Calculated properties

formula; symmetry; case; functional; remark; result; lab value
CdHgZn2S4 (cadmium mercury zinc sulfide); P-42m, #111; aluminum replacing zinc (Al(Zn)), sublattice concentration 1/8; DFT-PBEsol; -; substitutional energy 0.1 eV; -
YIr2P2 (yttrium iridium phosphide); -; thin film exposing the (100) face, thickness ≈ 8 Å, indices referred to the ordered cell, Co substituted for the outermost Ir; HISS; -; vacuum work function 4.3 eV; -
Sc-Au-Al compound Sc3AuAl2; P4/mmm, #123; (110) surface, 7.2-Å-thick slab; r2SCAN+SOC; -; vacuum work function 4.0 eV; -
Ag3BiSe4 (silver bismuth selenide); Pmn21, #31; neutral vacant silver site (Va(Ag)) (site 1 of 2), 32-atom simulation cell, with respect to the elemental phases; DFT-HSE06; doubtful: it includes the strain energy of another functional's geometry; E_form 1.2 eV; -
Cd2HgSSe2; P3m1, #156; -; DFT-PBEsol; without LO-TO splitting; highest Γ-point phonon frequency 254 1/cm; -
Ta2N; P-31m; Na substituting for Ta, 1 in 18; DFT-PBEsol; -; substitutional energy 2.6 eV; -
4H-SiC; -; -; B3PW91; -; "theoretical largest spacing between adjacent energy levels near the Fermi level 3.731 eV; theoretical ε(lowest unoccupied) − ε(highest occupied) 3.731 eV"; band gap = 3.2 eV (4H, 300 K)
Zr3Ta4C7; Cm; -; DFT-r2SCAN; -; "cell parameter a 5.584 angstrom; length of lattice vector b 3.223 angstrom; unit-cell parameter c 18.56 angstrom"; -